Crystal  Case  Functional  Remark  Thermodynamic threshold energy at 0 K [eV]
gas-phase dissociative electron attachment e⁻ + THF → C4H7O (SMILES [CH]1CCCO1) + H⁻  parent molecule: tetrahydrofuran  ωB97M-V//ωB97X-D3(BJ)  not checked against measurements  3.15
dissociative attachment process e + RuCl3(OH) → Cl + RuCl2(OH)⁻ in the gas phase  -  CCSD(T)//ωB97X-D3(BJ)  not checked against measurements; some of this molecule's thresholds have a large triples correction  -0.58
the gas-phase dissociative ionization e⁻ + GeH3(NiPr2) → GeH3 + NiPr2⁺ (rearranged) + 2 e⁻  -  ωB97M-V//ωB97X-D3(BJ)  not checked against measurements  8.01
dissociative attachment process e + InH3(PH3) → H + InH2(PH3)⁻ in the gas phase  -  r²SCAN-D4//ωB97X-D3(BJ)  not checked against measurements  1.81
the gas-phase ion-pair formation e⁻ + Ru(CO)(PMe3) → Ru(CO)⁻ + PMe3⁺ + e⁻  -  B2GP-PLYP-D3(BJ)//ωB97X-D3(BJ)  not checked against measurements; a ground state's spin is unsure; spin-contaminated  8.87
the gas-phase dissociative ionization e⁻ + AsOF2 → AsOF⁺ + F + 2 e⁻  -  ωB97M-V//ωB97X-D3(BJ)  not checked against measurements  13.67
gas-phase dissociative ionization e⁻ + iBu → C3H6⁺ + CH3 + 2 e⁻  parent molecule: isobutyl radical  ωB97M-V//ωB97X-D3(BJ)  not checked against measurements  10.36
the gas-phase dissociative electron attachment e⁻ + GeH3(NHtBu) → GeH2(NHtBu)⁻ + H  -  ωB97M-V//ωB97X-D3(BJ)  not checked against measurements  1.85
e + B(OH) → B+ + OH- + e (ion-pair production, gas phase)  -  PBE0-D3(BJ)//ωB97X-D3(BJ)  not checked against measurements  13.73
gas-phase DEA reaction e⁻ + LiH → Li⁻ + H  -  PBE0-D3(BJ)//ωB97X-D3(BJ)  not checked against measurements  1.67
gas-phase dissociative electron attachment e⁻ + BCl(OEt) → BCl⁻ + OEt  -  PBE0-D3(BJ)//ωB97X-D3(BJ)  not checked against measurements; a structure keeps a stray imaginary mode  4.14
gas-phase dissociative ionization e⁻ + PEt2 → PEt⁺ + C2H5 + 2 e⁻  -  CCSD(T)//ωB97X-D3(BJ)  not checked against measurements  10.96